Computed values

crystal; case; theory; remark; result
the 180° domain wall on (10-10) in wurtzite MgTe; the zigzag inversion boundary IDB*, at +3% biaxial strain across the polar axis; r²SCAN; not checked against measurements; "areal energy density of the domain wall 48.6 mJ/m²; energy barrier for domain-wall motion by one step, per unit area 123.8 mJ/m²; domain-to-domain polarization change, ΔP 79.7 μC/cm²"
180° polarization domain wall on (21-30) in wurtzite-structure Al0.917Ga0.083N; IDB*-type boundary kinked every 2½ cells, advancing by displacement of its kinks, a single 216-site random arrangement; r²SCAN+rVV10; not checked against measurements; areal energy density of the domain wall 310 mJ/m²
the 180° domain wall on (010) in polar orthorhombic (Pca21) Zr0.982Si0.018O2; with the tetragonal pattern reversed and the polar layers in register, which is locally Pbca, one random arrangement of 168 sites; r²SCAN on r²SCAN+rVV10 geometries; not checked against measurements; areal energy density of the domain wall -1 mJ/m²
the head-to-tail 90° domain wall on (011) in polar orthorhombic (Pca21) Hf0.75Zr0.25O2; a twin that exchanges b and c, by the operation (a,c,b), cations ordered with one Zr in each 12-atom cell; GGA-PBEsol; not checked against measurements; "areal energy density of the domain wall 316.7 mJ/m²; energy barrier for collective wall migration by one step (O remains in its cation tetrahedron) 15.8 mJ/m²; polarization jump across the domain wall, O kept within its cation tetrahedron 77.1 μC/cm²"
the 180° domain wall on (010) in polar orthorhombic (Pca21) Hf0.750Zr0.250O2; with the tetragonal pattern reversed and the polar layers in register, which is locally Pbca, one random arrangement of 168 sites; r²SCAN+rVV10; not checked against measurements; "areal energy density of the domain wall -37 mJ/m²; mean barrier for the wall to move one step, held flat (with oxygen crossing the cation plane) 255 mJ/m²"
180° (100) wall between ferroelectric domains of Pca21 orthorhombic HfO2; tetragonal distortion pattern preserved, polar layers aligned, strain perpendicular to the polar axis of +3% along a and 0% along b; HSE06 on r²SCAN+rVV10 geometries; not checked against measurements; "areal energy density of the domain wall 191.5 mJ/m²; energy barrier for collective wall migration by one step (O remains in its cation tetrahedron) 119.2 mJ/m²"
180° polarization domain wall on (11-20) in wurtzite-structure InN; armchair inversion domain boundary, +2% biaxial strain perpendicular to the c axis; HSE06 on r²SCAN+rVV10 geometries; not checked against measurements; "areal energy density of the domain wall 207.9 mJ/m²; energy barrier for domain-wall motion by one step, per unit area 167.4 mJ/m²"
180° polarization domain wall on (10-10) in wurtzite-structure Ga0.583Y0.417N; inversion boundary IDB* with zigzag structure, one sample of random alloy disorder on 216 sites; PBEsol on r²SCAN+rVV10 geometries; "not checked against measurements; the walls aren't all flat"; "areal energy density of the domain wall 136 mJ/m²; mean domain-wall motion barrier (rigid planar wall, one step) 198 mJ/m²"
180° (010) wall between ferroelectric domains of Pca21 orthorhombic ZrO2; with the tetragonal pattern reversed and the polar layers in register, which is locally Pbca, strained across the polar axis by +3% along a and 0% along b; r²SCAN; not checked against measurements; "areal energy density of the domain wall 41.8 mJ/m²; energy barrier for collective wall migration by one step (O remains in its cation tetrahedron) 595.8 mJ/m²; polarization jump across the domain wall, O kept within its cation tetrahedron 86.1 μC/cm²"
LiTaO3 (space group R3c), 180° domain boundary on (11-20); Y DW, biaxial strain ⊥ P_s: -2%; LDA on r²SCAN+rVV10 geometries; not checked against measurements; "areal energy density of the domain wall 76.4 mJ/m²; energy barrier for domain-wall motion by one step, per unit area 44.8 mJ/m²"
180° (010) wall between ferroelectric domains of Pca21 orthorhombic Hf0.5Zr0.5O2; with the tetragonal pattern reversed and the polar layers in register, which is locally Pbca, cations ordered in planes that alternate along c, at +1% biaxial strain across the polar axis; GGA-PBEsol; not checked against measurements; "areal energy density of the domain wall -5 mJ/m²; activation energy for concerted one-step motion of the full wall with oxygen crossing the cation plane 216.0 mJ/m²; polarisation change across the domain wall, with oxygen crossing the cation plane 136.3 μC/cm²"
the 180° domain wall on (21-30) in wurtzite SiC; an IDB* with a kink every 2½ cells, whose step moves those kinks; r²SCAN+rVV10; not checked against measurements; "areal energy density of the domain wall 540.9 mJ/m²; energy barrier for domain-wall motion by one step, per unit area 382.8 mJ/m²; electric field at which the barrier to whole-wall motion vanishes at 0 K 40 MV/cm; domain-to-domain polarization change, ΔP 382.8 μC/cm²"
the 180° domain wall on (21-30) in wurtzite Al0.500Sc0.500N; an IDB* with a kink every 2½ cells, whose step moves those kinks, one random arrangement of 216 sites; r²SCAN+rVV10; not checked against measurements; areal energy density of the domain wall 165 mJ/m²
180° polarization domain wall on (10-10) in wurtzite-structure Ga0.750In0.250N; inversion boundary IDB* with zigzag structure, one sample of random alloy disorder on 216 sites; PBEsol on r²SCAN+rVV10 geometries; not checked against measurements; "areal energy density of the domain wall 268 mJ/m²; mean domain-wall motion barrier (rigid planar wall, one step) 496 mJ/m²"
180° polarization domain wall on (21-30) in wurtzite-structure GaN; stepped IDB* (a kink each 2½ cells), propagating through movement of those kinks, under -3% c-plane biaxial strain; r²SCAN; not checked against measurements; "areal energy density of the domain wall 435.2 mJ/m²; energy barrier for domain-wall motion by one step, per unit area 266.7 mJ/m²; domain-to-domain polarization change, ΔP 292.7 μC/cm²"
180° polarization domain wall on (31-40) in wurtzite-structure ZnO; stepped IDB* (a kink each 3½ cells), propagating through movement of those kinks, under +2% c-plane biaxial strain; r²SCAN; not checked against measurements; "areal energy density of the domain wall 159.8 mJ/m²; energy barrier for domain-wall motion by one step, per unit area 47.3 mJ/m²; domain-to-domain polarization change, ΔP 152.3 μC/cm²"
180° polarization domain wall on (21-30) in wurtzite-structure BN; stepped IDB* (a kink each 2½ cells), propagating through movement of those kinks, under +2% c-plane biaxial strain; r²SCAN+rVV10; not checked against measurements; "areal energy density of the domain wall 858.5 mJ/m²; energy barrier for domain-wall motion by one step, per unit area 614.4 mJ/m²; electric field at which the barrier to whole-wall motion vanishes at 0 K 68 MV/cm; domain-to-domain polarization change, ΔP 414.2 μC/cm²"
180° polarization domain wall on (10-10) in wurtzite-structure ZnS; zigzag-type domain wall, IDB* configuration, strained biaxially by -4% transverse to the polar axis; LDA on r²SCAN+rVV10 geometries; not checked against measurements; "areal energy density of the domain wall 235.7 mJ/m²; energy barrier for domain-wall motion by one step, per unit area 388.9 mJ/m²"
180° polarization domain wall on (21-30) in wurtzite-structure BeO; stepped IDB* (a kink each 2½ cells), propagating through movement of those kinks, under -4% c-plane biaxial strain; r²SCAN+rVV10; not checked against measurements; "areal energy density of the domain wall 307.4 mJ/m²; energy barrier for domain-wall motion by one step, per unit area 256.6 mJ/m²; electric field at which the barrier to whole-wall motion vanishes at 0 K 40 MV/cm; domain-to-domain polarization change, ΔP 275.4 μC/cm²"
LiNbO3 (space group R3c), 180° domain boundary on (10-10); X domain wall under a biaxial strain of +1% normal to the polar axis; r²SCAN+rVV10; "not checked against measurements; the cell's two walls differ"; "areal energy density of the domain wall 189.9 mJ/m²; energy barrier for domain-wall motion by one step, per unit area 19.9 mJ/m²; electric field at which the barrier to whole-wall motion vanishes at 0 K 2.9 MV/cm"
the 180° domain wall on (110) in tetragonal PbTiO3; at -2% biaxial strain across the polar axis; HSE06 on r²SCAN+rVV10 geometries; not checked against measurements; areal energy density of the domain wall 275.4 mJ/m²
180° polarization domain wall on (11-20) in wurtzite-structure Al0.583Mg0.208Ti0.208N; armchair domain wall, single random-alloy snapshot (240 sites); LDA on r²SCAN+rVV10 geometries; not checked against measurements; "areal energy density of the domain wall 223 mJ/m²; mean domain-wall motion barrier (rigid planar wall, one step) 193 mJ/m²"
180° (010) wall between ferroelectric domains of Pca21 orthorhombic Hf0.875Ce0.125O2; same tetragonal pattern on both sides, polar layers in registry, one random alloy configuration, 216-site supercell; LDA on r²SCAN+rVV10 geometries; not checked against measurements; "areal energy density of the domain wall 326 mJ/m²; mean barrier for the wall to move one step, held flat (with oxygen staying in its cation tetrahedron) 17 mJ/m²"
LiNb0.500Ta0.500O3 (space group R3c), 180° domain boundary on (11-20); the Y wall, one random arrangement of 220 sites; r²SCAN on r²SCAN+rVV10 geometries; not checked against measurements; "areal energy density of the domain wall 125 mJ/m²; mean domain-wall motion barrier (rigid planar wall, one step) 28 mJ/m²"